DFT results

trigonal YAlTeO6 (P-31c), (10-12) slab / r2SCAN / surface energy per unit area: 1.34 J m-2
GaGeP (P3m1), (01-13) surface / r2SCAN (remark: may be polar) / surface energy per unit area: 1.06 J m-2
orthorhombic CaMnO3 (Cmcm), (011) slab / r2SCAN+U / surface energy per unit area: 1.38 J m-2
MgPt2Be2 (P4/mbm), (110) surface / r2SCAN / surface energy per unit area: 1.60 J m-2
hexagonal TaW3C4 (P-6m2), (10-10) slab / r2SCAN / surface energy per unit area: 3.51 J m-2
monoclinic LaScP2O2N4 (C2/c), (100) slab / r2SCAN / surface energy per unit area: 1.08 J m-2
monoclinic Pt2TiO6 (C2/m), (201) slab / r2SCAN+U / surface energy per unit area: 1.02 J m-2
monoclinic ZnCo2Se4 (C2/m), (11-4) slab, non-spin-polarized / r2SCAN+rVV10 / surface energy per unit area: 0.57 J m-2
orthorhombic ZrNb2C3 (Immm), (103) slab / r2SCAN / surface energy per unit area: 1.59 J m-2
tetragonal Os4AlSi3 (P4/mmm), (103) slab / r2SCAN / surface energy per unit area: 2.34 J m-2
Cs2LiAs7 (R3m), (01-12) surface / r2SCAN+rVV10 / surface energy per unit area: 0.19 J m-2
tetragonal Pb2TeF2 (I4/mmm), (112) slab / r2SCAN / surface energy per unit area: 0.27 J m-2
MnRuSn (F-43m), (210) surface / r2SCAN / surface energy per unit area: 1.14 J m-2
double perovskite Cs2InSbCl6, (221) slab / r2SCAN+rVV10 / surface energy per unit area: 0.20 J m-2
monoclinic Sn2As3P (Cm), (010) slab / r2SCAN (remark: perhaps lowered by a distortion) / surface energy per unit area: 0.53 J m-2
half-Heusler TiCoSb (F-43m), (331) slab, non-spin-polarized / r2SCAN (remark: may be polar) / surface energy per unit area: 2.08 J m-2